KNa₂CuGe₃Si (space group Pmn2₁, No. 31) / r²SCAN / compression modulus: 27 GPa
LuTa₂C₃ (space group Immm, No. 71) / r²SCAN / compression modulus: 269 GPa
ordered In₀.₅Ga₀.₅I₂ (space group Pnna, No. 52) / r2SCAN+rVV10 / compression modulus: 13 GPa
CaCdIn₄Se₄S₄ (space group F4̄3m, No. 216) / r2SCAN+rVV10 / compression modulus: 63 GPa
Tm5PdGe2 (space group Cmcm) / r²SCAN / compression modulus: 78 GPa
YAgO₂ (space group P6₃/mmc, No. 194) / r²SCAN / compression modulus: 116 GPa
Ba₂PdH₄ (space group Pnma, No. 62) / r2SCAN+rVV10 / compression modulus: 35 GPa
ordered In₀.₂₅Al₀.₇₅S (space group P6₃/mmc, No. 194) / r2SCAN+rVV10 / compression modulus: 34 GPa